First-principles data

With PBEsol ΔSCF on HSE06 geometries, we obtain for a Si atom (bonded to 3 Si at 2.35 to 2.40 Å; 2.2 Å from the defect's centre; 4.6 Å into the Si from the interface) at a Si vacancy (charge -1; spin moment 1 μB; 4.8 Å into the Si from the interface) in a stack of SiO2 layer on the (110) surface of silicon (remark: atoms' shifts narrowly missed their lab check; one small model of the interface; includes a move of the unpaired electrons, which photoemission may not show; the frozen core made Si's shifts 12% too large in test molecules) a final-state component of the Si 2p CLS (vs. defect-free Si interior average) of -0.40 eV.